Calculated properties

ordered PbZr$_{0.5}$Ti$_{0.5}$O$_3$ (space group Amm2, no. 38), (0 1 0) facet, 12.0 Å film | BLYP | E$_{vac}$ − E$_{CBM}$: 2.59 eV
ordered AgGaSe$_{1.5}$S$_{0.5}$ (space group C2, no. 5) | PBEsol | enthalpy of mixing ΔH$_{mix}$ from the I-42d end members AgGaS$_2$ and AgGaSe$_2$: 2.405 meV/atom
CoCu3 (space group Pm-3m), (111) surface, 8.2 Å film | PW91 | net magnetization: 0.33 μB/atom
Sn9Si (space group R3m) | r2SCAN | D(E) averaged from about 0.4 eV below to about 0.4 eV above E$_F$: 0.069 states/eV per atom